| Compound | Space group | Case | Method | Remark | Result |
|---|---|---|---|---|---|
| an isolated pair of neutral Ar and Pt atoms | - | lowest electronic state found, head-on collision, by centre-of-mass energy | scalar-relativistic PBE0 | not checked against measurements | distance of closest approach at 300 eV 0.846 Å; distance of closest approach at 1000 eV 0.614 Å; distance of closest approach at 3000 eV 0.4325 Å |
| HfZrO4 | P-1 | Si on Zr's site, an ordered alloy, with the pure elements as reservoirs | r2SCAN with HSE06 band edges | not checked against measurements | defect formation energy at mid-gap 4.72 eV; energetically most favorable charge state, Fermi level halfway between VBM and CBM 0.00 e |
| Al3Lu | Pm-3m, No. 221 | Al lattice sites left vacant at random, c = 5.8/100 per lattice site, or 8% relative to Al sites only | PBEsol | - | typical nearest-neighbour Lu–Lu separation 4.10 Å; typical nearest-neighbor distance from Lu to Al 2.92 Å; typical nearest-neighbour Al–Al separation 2.90 Å |
| calcium- and hafnium-codoped wurtzite GaN, with 12.5% and 12.5% of cation sites occupied, respectively | - | stress-free, Ga36Ca6Hf6N48 SQS supercell, one configuration, monodomain | PBEsol | the same calculation in r2SCAN+rVV10 missed its lab check | piezoelectric coefficient d33 8.9 pm/V; piezoelectric coefficient d31 -3.7 pm/V; piezoelectric coefficient d15 -3.8 pm/V; effective thin-film piezoelectric constant d33,f, clamped in plane, along c 5.62 pm/V |
| gaseous ZnH(NiPr2) | - | name: (diisopropylamido)hydridozinc | ωB97M-V//ωB97X-D3(BJ) | not checked against measurements; the ion is at best metastable | adiabatic electron affinity -0.38 eV; vertical electron detachment energy of the anion 0.64 eV |
| zircon-type ZrSiO4 | - | missing zirconium atom, charge -3, spin 1/2, about Cs symmetry, nucleus: Zr with 8 O at 2.10 to 2.31 Å, 4.22 Å from the atom with the most spin | DD-PBE0 on HSE06 geometries | this charge is never the stable one; the state is in doubt; the isotropic part is numerically unsure by about 3 MHz; the isotropic part lacks core polarization | ⁹¹Zr isotropic hyperfine coupling constant 0.92 MHz |
| bare W(110) | - | reaction [C4H10N]* + MoCl5 → Cl* + [C4H10N]MoCl4* at a full inhibitor layer of butylamine (bound by BuNH2 → C4H10N* + ½ H2; 6.1 per nm²), less one molecule per cell,, 1.48 nm² cell, gas at 10 Pa | transition-state theory on rev-vdW-DF2//r2SCAN+rVV10 | not checked against measurements; from a constrained structure, not a true saddle; the adsorbed precursor is ionized, so this holds only at about one per cell; the rate leaves out the wait in a deeper state, so may be far too fast; the top may be a constrained point on the way into the layer; with estimated vibrations | activation energy of the reaction from the adsorbed state, from the local Arrhenius slope at 400 °C 0.96 eV; base-10 logarithm of the unimolecular rate constant from the adsorbed state in s⁻¹ at 400 °C 5.0 |
| amorphous SiO2 with 4.1 OH per nm² | - | reaction [C7H18NO2Si]* + Ru(tmm)(CO)3 → [C7H18NO2Si]Ru(tmm)(CO)2* + CO (Ru(tmm)(CO)3 = tricarbonyl(trimethylenemethane)ruthenium) at a full inhibitor layer of (3-aminopropyl)triethoxysilane (bound by APTES + H* → SiC7H18NO2* + C2H6O; 1.4 per nm²), less one molecule per cell,, 1.45 nm² cell | rev-vdW-DF2//r2SCAN+rVV10 | not checked against measurements; an unconfirmed saddle; one patch of a glass that a learned potential made; the slab has a lower form | ETS relative to the separated reactants 1.63 eV; Ea from the adsorbed state 2.34 eV |
| Si(100)-(2×1), with one H on each dimer atom | - | reaction Si-H* + SiH3(NSi2H6) → Si-SiH3* + disilazane, 1.18 nm² cell, gas at 10 Pa | transition-state theory on ωB97M-V//r2SCAN+rVV10 | r2SCAN+rVV10 missed its lab check on sticking probabilities | activation energy of the reaction from the adsorbed state, from the local Arrhenius slope at 250 °C 1.87 eV; base-10 logarithm of the unimolecular rate constant from the adsorbed state in s⁻¹ at 250 °C -6.1; base-10 logarithm of the reverse rate coefficient in s⁻¹ at 250 °C -2.0; log10 of the reactive sticking coefficient at 250 °C -18.5 |
| bare Mo(110) | - | Cl atom (bonded to 3 Mo of the surface; one of 2 alike) of reacted TaCl5 (split into Cl3Ta (on Mo) and 2 × Cl (on Mo)), coverage 0.89 per nm² | r2SCAN on r2SCAN+rVV10 geometries | other products may be lower | ground-state Bader charge of Cl -0.64 e; Bader charge on Cl in the core-hole state, including the charge of the hole -0.12 e; Bader electron gain ΔN of the adsorbate in response to core ionization (overestimates the transferred charge) 0.56 |
| the reaction CH3N(CH)NH2* → CH3NCH* + NH2* on Rh(111) | - | - | rev-vdW-DF2 | this method missed its lab check | activation barrier relative to the adsorbed reactant 0.24 eV |
| aminated monoclinic HfO2(001) slab with 3.8 NH2 and 3.8 OH per nm², both in bridge sites | - | C atom (bonded to 2 C and N) of intact adsorbed aniline, 0.95 nm⁻² coverage | HSE06 ΔSCF on r2SCAN+rVV10 geometries | not checked against measurements; the surface is metastable, as it has a lower form | C 1s binding energy shift vs. C bound to N and 2 C in gaseous aniline -0.67 eV |
| 4H-SiC | P63mc | Ni on Si's site, on the 2b site with 4 C neighbours at a mean 1.89 Å | DD-RSH-CAM | this method missed its lab check on levels | spectral width of the emission at T = 300 K (h⁺ capture, initial q = -2) 0.44 eV |
| Σ73 (830)[001] symmetric tilt grain boundary in fcc Cu | - | - | LAK + Landauer transport | the same calculation in r2SCAN missed its lab check | area-specific resistance 0.158 fΩ m²; mean electron reflection probability 15.4 %; Landauer conductance divided by cross-sectional area 0.9693 ×10¹⁵ S/m² |
| α-Al2O3 | R-3c | C on O's site next to N on O's site, charge +3, C1 symmetry, local vibrational mode: the 2nd highest of 2, shared by the defect's C and N | RPBE at r2SCAN's lattice | its lab check passed, but had no case like this; may lie within the host's longitudinal optical band | harmonic frequency 897 1/cm |
| the reaction iPr-dad* → CH3CH(CH3)NCHCHNC(CH3)CH3* + H* on Al/Ni-terminated NiAl(110) | - | iPr-dad: 1,4-diisopropyl-1,4-diazabutadiene | harmonic transition-state theory on r2SCAN+rVV10//rev-vdW-DF2 | the same calculation in rev-vdW-DF2 missed its lab check on barriers | log10 kf(200 °C) in s⁻¹ 7.3; log10 kf(300 °C) in s⁻¹ 8.3; log10 kf(400 °C) in s⁻¹ 8.9; log10 of the backward rate constant in site⁻¹ s⁻¹ at 300 °C and unit coverages 6.8; log10 of the fraction of gas-phase collisions with the surface that lead to reaction at 300 °C 0.0 |